Calculated properties

According to HISS, the (001) surface of LaAu4 [I4/mmm] (7.2 Å film) has a WF of 3.72 eV. At the r2SCAN level, a TaNb4Se2S2(001) slab [C2/m, monoclinic] (film thickness 20.8 Å) shows a WF of 4.16 eV. At the r2SCAN+SOC level, an YRh2B2C(100) slab [I4/mmm, tetragonal] (film thickness 9.4 Å) shows a WF of 4.23 eV. At the PBEsol level, a FrAsH(010) slab [C2/m, monoclinic] (film thickness 8.6 Å) shows a WF of 2.63 eV. According to PBEsol, the (100) surface of CsCo2P2 [I4/mmm] (12.7 Å film) has a WF of 3.74 eV. At the BEEF-vdW level, substitutional Sb on the Pt site (Sb_{Pt}) (site 3 of 4) in a sheet of Pt4S3Se5 (on 1 of 12 sublattice sites) (remark: doubtful) shows a WF of 4.67 eV. According to WC, an Ag2CuZn3(010) slab [Cmmm, orthorhombic] (film thickness 12.6 Å) has a WF of 4.52 eV. According to r2SCAN, a Ti4N5(100) slab [I4/m, tetragonal] (film thickness 9.9 Å) has a WF of 3.30 eV. According to r2SCAN+rVV10, the (110) surface of Ti2CrAg [P4/mmm] (8.5 Å film) has a WF of 4.31 eV. According to r2SCAN, a two-dimensional crystal of CoTeS [P3m1, trigonal] (1 layer thick) (remark: doubtful) has a WF of 4.54 eV. According to r2SCAN, a CaScSb(001) slab [I4/mmm, tetragonal] (film thickness 16.0 Å) has a WF of 1.87 eV. According to PBEsol, a (100) film of NiAgZn4 (about 13 Å thick ({001} on the underlying tetragonal axes)) has a WF of 3.84 eV.